Within r2SCAN meta-GGA, SnSb (Immm) is found to have a N(E) within ~0.4 eV of E<sub>F</sub> of 0.461 states/eV per atom.
Within DFT (PBEsol), TaNbN (P31m) is found to have a N(E) within ~0.4 eV of E<sub>F</sub> of 0.392 states/eV per atom, a Voigt–Reuss–Hill shear modulus of 148.5 GPa, a Young's modulus (Voigt–Reuss–Hill average) of 380.8 GPa, an elastic constant C<sub>11</sub> of 477.3 GPa, an elastic constant C<sub>12</sub> of 178.1 GPa and an elastic constant C<sub>13</sub> of 209.6 GPa.
A neutral O-site vacancy in cesium superoxide (I4/mmm) (under -2% of biaxial strain in the (001) plane, 24-atom cell) was studied in AM05, where its N(E) within ~0.4 eV of E<sub>F</sub> equals 1.691 states/eV per atom.
Within DFT-LDA, NbWS<sub>4</sub> (Pmma) is found to have a N(E) within ~0.4 eV of E<sub>F</sub> of 0.491 states/eV per atom.
Cl substituting for O (site 5 of 5) in HfWO5 (Pm) (1 in 20) was studied in DFT (PBEsol), where its N(E) within ~0.4 eV of E<sub>F</sub> equals 0.074 states/eV per atom.
Ti<sub>8</sub>CN<sub>3</sub> (C222) was studied in DFT (PBE), where its N(E) within ~0.4 eV of E<sub>F</sub> equals 0.506 states/eV per atom.
AlCu (P-6m2) was studied in r2SCAN meta-GGA (remark: doubtful), where its N(E) within ~0.4 eV of E<sub>F</sub> equals 0.208 states/eV per atom.
Within DFT-LDA, CaNi2As2 (I4/mmm) is found to have a N(E) within ~0.4 eV of E<sub>F</sub> of 0.560 states/eV per atom.
Within DFT-LDA, a neutral Tl-site vacancy in Pd<sub>5</sub>TlAs (P4/mmm) (28-atom cell) is found to have a N(E) within ~0.4 eV of E<sub>F</sub> of 0.340 states/eV per atom.
Within DFT (PBEsol), Ta3Mo3Al2C4 (P3m1) is found to have a N(E) within ~0.4 eV of E<sub>F</sub> of 0.490 states/eV per atom.
Within DFT (PBEsol), ZrTi<sub>2</sub>C (P6<sub>3</sub>/mmc) is found to have a N(E) within ~0.4 eV of E<sub>F</sub> of 0.823 states/eV per atom.
Au<sub>2</sub>SiP<sub>2</sub> (Cmcm) was studied in r2SCAN meta-GGA, where its N(E) within ~0.4 eV of E<sub>F</sub> equals 0.323 states/eV per atom.
Within DFT (PBE), neutral Ta on the Si site (site 1 of 2) in TaTi<sub>3</sub>Si<sub>4</sub> (Pmmm) (32-atom cell) is found to have a N(E) within ~0.4 eV of E<sub>F</sub> of 0.624 states/eV per atom.
Within r2SCAN meta-GGA, ThRhGa (P31m) is found to have a N(E) within ~0.4 eV of E<sub>F</sub> of 0.609 states/eV per atom.
A neutral Si-site vacancy in orthorhombic palladium monosilicide (32-atom cell) was studied in r2SCAN meta-GGA, where its N(E) within ~0.4 eV of E<sub>F</sub> equals 0.241 states/eV per atom.
Within DFT (PBE), As substituting for Si in BaSi2 (P6/mmm) (1 in 24) is found to have a N(E) within ~0.4 eV of E<sub>F</sub> of 0.523 states/eV per atom.
MnCo<sub>2</sub>Pd<sub>3</sub>Ni<sub>6</sub> (Pm) was studied in DFT (PBEsol), where its N(E) within ~0.4 eV of E<sub>F</sub> equals 1.227 states/eV per atom, its spin polarization around the Fermi energy equals -59.94 % and its largest atomic spin magnetic moment equals 3.405 Bohr magnetons.
A Zr atom occupying a Sc lattice site in ScTaMo<sub>4</sub> (F-43m) (1 in 4) was studied in DFT (PBE), where its N(E) within ~0.4 eV of E<sub>F</sub> equals 0.588 states/eV per atom.
Within DFT (PBEsol), an Au atom occupying an Ag lattice site (next to 12 Ag) in Ag<sub>3</sub>Al<sub>4</sub> (I4/mmm) (1 in 15) is found to have a N(E) within ~0.4 eV of E<sub>F</sub> of 0.305 states/eV per atom.
FeCo8Se4S4 (I4/mmm) was studied in DFT (PBEsol), where its N(E) within ~0.4 eV of E<sub>F</sub> equals 0.527 states/eV per atom.
Within r2SCAN+rVV10, MoTaS<sub>2</sub>Se<sub>2</sub> (P3m1) is found to have a N(E) within ~0.4 eV of E<sub>F</sub> of 0.338 states/eV per atom.
Within DFT (PBEsol), a neutral Ge-site vacancy (next to 1 Ge and 3 Sn) in ordered Sn<sub>0.125</sub>Si<sub>0.375</sub>Ge<sub>0.5</sub> (P3m1) (32-atom cell) is found to have a N(E) within ~0.4 eV of E<sub>F</sub> of 0.203 states/eV per atom.
A neutral Al-site vacancy (site 2 of 5) in ordered W<sub>0.5</sub>Mo<sub>0.5</sub>Al<sub>5</sub> (P312) (36-atom cell) was studied in DFT (PBE) (remark: doubtful: the average over energy may be far from the value at the Fermi level itself, and can even change the other way), where its N(E) within ~0.4 eV of E<sub>F</sub> equals 0.271 states/eV per atom.
Within DFT (PBEsol), a neutral H interstitial in Be4ReGa (F-43m) (24-atom cell) is found to have a N(E) within ~0.4 eV of E<sub>F</sub> of 0.446 states/eV per atom.
Within r2SCAN+D3(BJ)-ATM, neutral Cd on the Mg site in ordered Mg<sub>0.5</sub>Cd<sub>0.5</sub>Se<sub>0.25</sub>Te<sub>0.75</sub> (Pmmm) (32-atom cell) is found to have a N(E) within ~0.4 eV of E<sub>F</sub> of 0.124 states/eV per atom.
A neutral C vacancy in Ti2C (Fd-3m) (24-atom cell) was studied in DFT (PBE), where its N(E) within ~0.4 eV of E<sub>F</sub> equals 0.745 states/eV per atom.
Within DFT (PBE), ordered Hf<sub>0.5</sub>Zr<sub>0.5</sub>N (P3m1) is found to have a N(E) within ~0.4 eV of E<sub>F</sub> of 0.263 states/eV per atom.
Within r2SCAN meta-GGA, rock salt germanium telluride is found to have a N(E) within ~0.4 eV of E<sub>F</sub> of 0.129 states/eV per atom.
Within DFT (PBE), a neutral Ba-site vacancy in BaPbNb<sub>2</sub>O<sub>6</sub> (P4/mmm) (40-atom cell) is found to have a N(E) within ~0.4 eV of E<sub>F</sub> of 0.243 states/eV per atom.
A neutral Se-on-S antisite in TiSSe (P-3m1) (24-atom cell) was studied in PBE+D3(BJ), where its N(E) within ~0.4 eV of E<sub>F</sub> equals 0.294 states/eV per atom.
Within r2SCAN meta-GGA, a Ge atom occupying a Si lattice site (site 1 of 2) in PtPdSi<sub>2</sub> (P2<sub>1</sub>/m) (6.25% Ge) is found to have a N(E) within ~0.4 eV of E<sub>F</sub> of 0.244 states/eV per atom.
Within r2SCAN+D3(BJ), a Nb atom occupying a Ta lattice site in TaWS<sub>4</sub> (P-6m2) (1 in 4) is found to have a N(E) within ~0.4 eV of E<sub>F</sub> of 0.327 states/eV per atom.